Calculated properties

Within DFT (PBE), the Ti-Ru-Ag-Cu compound TiRuAgCu (#119) is found to have a formation energy per atom of -0.1 eV atom⁻¹. Within PET-OMat-S (machine-learned potential), NbTa2C3 (niobium tantalum carbide) (#139) is found to have a formation energy per atom of -0.6 eV atom⁻¹. ZrVSi2 (zirconium vanadium silicide) (#123) was studied in DFT (r2SCAN), where its formation energy per atom equals -0.2 eV atom⁻¹. Sr3PbF8 (strontium lead fluoride) (#221) was studied in DFT (PBEsol), where its formation energy per atom equals -3.6 eV atom⁻¹. SrCu2Sb2 (strontium copper antimonide) (#164) was studied in DFT (r2SCAN), where its formation energy per atom equals -0.4 eV atom⁻¹. Li4Zn4PN3 (#215) was studied in WC, where its formation energy per atom equals -0.4 eV atom⁻¹. the Li-Ir-In compound LiIrIn2 (#225) was studied in PET-OMAD-S (machine-learned potential), where its formation energy per atom equals -0.3 eV atom⁻¹. Within WC, Hf2ZrCN2 (#156) (remark: doubtful: it includes the strain energy of another functional's geometry) is found to have a formation energy per atom of -1.6 eV atom⁻¹. When V3Sn (Pm-3n) is measured, the formation enthalpy is -66.9 kJ/mol (cubic, 298 K). A15 V3Sn (#223) was studied in PET-MAD-S 1.6 (machine-learned potential), where its formation energy per atom equals -0.1 eV atom⁻¹. Within SevenNet-l3i5 (machine-learned potential), the Ti-Ru-Al compound Ti2RuAl (#123) is found to have a formation energy per atom of -0.6 eV atom⁻¹. Within DFT (LDA), Tl3TaSe4 (I-43m) (remark: doubtful: it includes the strain energy of another functional's geometry) is found to have a formation energy per atom of -0.4 eV atom⁻¹. Within DFT (PBEsol), Ba2Mg4Bi3As (Cm) is found to have a formation energy per atom of -0.7 eV atom⁻¹. Within PBE+D3(BJ), Ba3Al3SiGe2H3 (#146) (remark: doubtful: it includes the strain energy of another functional's geometry) is found to have a formation energy per atom of -0.5 eV atom⁻¹. MoNb2N3 (molybdenum niobium nitride) (#187) was studied in DFT (r2SCAN), where its formation energy per atom equals -1.0 eV atom⁻¹. When LaTe (Fm-3m) is measured, the formation enthalpy is -279.2 kJ/mol (298 K, Knudsen effusion mass spectrometry). rock-salt lanthanum monotelluride was studied in DFT (PBEsol), where its formation energy per atom equals -1.6 eV atom⁻¹. Within PBE+D3, CaCd3O4 (Pm-3m) (remark: doubtful: it includes the strain energy of another functional's geometry) is found to have a formation energy per atom of -1.6 eV atom⁻¹.